| formula | case | functional | remark | log₁₀ of the net reaction rate per surface site (s⁻¹) at 150 °C, side reactions ignored | log₁₀ of the net reaction rate per surface site (s⁻¹) at 250 °C, side reactions ignored | log₁₀ of the net reaction rate per surface site (s⁻¹) at 350 °C, side reactions ignored |
|---|---|---|---|---|---|---|
| a-HfO2 with a surface OH coverage of 6.7 per nm² | reaction O-H* + HfCp(OMe)3 → O-Hf(OMe)3* + CpH (HfCp(OMe)3 = (cyclopentadienyl)trimethoxohafnium) at a full inhibitor layer of aniline (bound by aniline + OH* → C6H6N* + H2O; 4.2 per nm²), less one molecule per cell,, cell footprint 1.19 nm², gas pressure set to 10 Pa | transition-state theory on rev-vdW-DF2//r2SCAN+rVV10 | not checked against measurements; a higher saddle may lie on the way; one patch of a glass that a learned potential made; the top may be a constrained point on the way into the layer; with estimated vibrations | -11.3 | -10.9 | -10.6 |